- hexagonal Dy3CuGeS7 in P6_3, 300 K: r2SCAN frequency ω at which the normalized cumulative κ_L of 100 nm grains reaches 50% 44 1/cm, frequency ω at which the normalized cumulative κ_L of 100 nm grains reaches 90% 98 1/cm
- tetragonal Ba2AgInO4 in P4/mmm: r2SCAN highest polar longitudinal optical phonon frequency 691 1/cm
- NaSi3BO8 in P-1: r2SCAN centroid of the Na-projected phonon DOS 168 1/cm, centroid of the Si-projected phonon DOS 608 1/cm, centroid of the B-projected phonon DOS 830 1/cm, centroid of the O-projected phonon DOS 550 1/cm
- tetragonal YBi2O4Cl in P4/mmm, 600 K: r2SCAN force from third-order IFCs as % of that from second-order IFCs at classical thermal displacements 21, 4ph percentage of the scattering rate of heat-carrying modes 14, wave-like tunneling share of κ_L in percent 10
- K2CaMgSb2 in P-4m2, at 600 K: r²SCAN+rVV10 median phonon mean free path for heat conduction 11 nm, median velocity of the phonons responsible for heat conduction 2.0 km/s, median τ_ph (heat carriers) 5.2 ps
- wurtzite BN: r2SCAN most intense Raman peak 1023 1/cm, percentage contribution of the strongest mode to the total integrated Raman intensity 46, scattering efficiency of the most intense Raman band 29 ×10⁻⁹ per cm per sr, sum of the scattering efficiencies of all Raman lines 64 ×10⁻⁹ per cm per sr, average electronic dielectric constant 4.46; vs experiment: BN (phase not stated): electronic permittivity = 4.5 (optical dielectric constant)
- triclinic PdSe6Br2 in P-1: r²SCAN+rVV10 E above hull 4 meV per atom, cohesion energy 2.79 eV atom⁻¹, volumetric mass density 5.11 g/cm^3
- Sr(OH)2·H2O in Pmc21: r²SCAN+rVV10 and r²SCAN max. thickness-shear k² 6.2 %, thin-film piezo coefficient e31f (max.) 0.35 C/m2, energy-harvesting figure of merit FOM_max 2.1 GPa